Computed values

formula	symmetry	case	theory	computed band gap [eV]	expt.
zirconium disulfide (ZrS2)	P-3m1, no. 164	freestanding sheet, layer number N = 1	HSE06@PBE	2.1	bulk ZrS2 (1T, P-3m1): band gap = 1.68 eV
Zn2SiGeP4	I-4, no. 82	-	GGA-PBE	1.2	-
Ta3CN2 (010) surface	Amm2, no. 38	slab thickness = 9.2 Å	PW91	0.0	-
Pb4SnSe5 (100) surface	I4/mmm, no. 139	slab thickness = 8.5 Å	GGA-PBE	0.8	-